| formula | space group | system | theory | remark | result |
|---|---|---|---|---|---|
| AgPt3Au2 (100) surface | #5 | 9.3 Å thick film | rev-vdW-DF2 | - | density of states within about 0.2 eV of the Fermi level 0.867 states/eV per atom |
| stishovite (SiO2) | P42/mnm | (110) surface, 5.9 Å film | r²SCAN | - | mean distance to the nearest neighbour 1.694 Å; distance between the film's outermost nuclei 5.486 Å; shortest distance between two atoms 1.654 Å |
| Y2TiAlN4 | #111 | - | GGA-PBEsol | - | density 4.512 g/cm³; mean distance to the nearest neighbour 2.036 Å; lattice constant a 4.850 Å; lattice constant c 4.830 Å; mean distance from Y to its 4 nearest neighbours 2.243 Å; mean distance from Ti to its 4 nearest neighbours 1.973 Å |
| ScTaFe | #69 | - | GGA-PBEsol | - | lattice constant a 5.417 Å; lattice constant b 8.214 Å; lattice constant c 8.872 Å; density 9.481 g/cm³; mean distance to the nearest neighbour 2.585 Å; shortest distance between two atoms 2.545 Å |
| NiCuSb2 (10-10) surface | #164 | 14.0 Å thick film | r²SCAN | - | surface energy 0.73 J/m2 |
| ReW3S4Se4 | #160 | - | PBE+D3(BJ) | - | density 9.005 g/cm³; mean distance to the nearest neighbour 2.444 Å; lattice constant a 6.370 Å; lattice constant c 18.61 Å; mean distance from W to its 6 nearest neighbours 2.474 Å; mean distance from Re to its 6 nearest neighbours 2.466 Å |
| Fe7Ni | #65 | Fe(Ni)⁰, 32-atom supercell | PW91 | - | density of states within about 0.4 eV of the Fermi level 1.074 states/eV per atom; spin polarisation near the Fermi level 1.93 %; net spin moment of the cell 67.45 μB; largest spin moment on one atom 2.357 μB |
| H4SnN2F2 | #12 | nanosheet, 2 ML | r2SCAN+D3(BJ) | doubtful | hole mass (harmonic mean over directions) 0.854 m_e |